* orthorhombic Ta₃N₅ (Cmcm), +0.75% biaxial strain parallel to (010): mTASK calculated lowest direct band-gap energy E_dir 2.172 eV
* tetragonal BiAlCa₂O₆ (I4/m), using the Sr₂AlBiO₆ cell parameters: r²SCAN0 calculated lowest direct band-gap energy E_dir 3.601 eV
* Zr3Ti3Zn2Si (P-62m): DFT-LDA density of states N(E) averaged over approximately EF ± 0.2 eV 1.442 states/eV per atom
* Ru7Rh (Cmm2): HISS density of states N(E) averaged over approximately EF ± 0.2 eV 0.670 states/eV per atom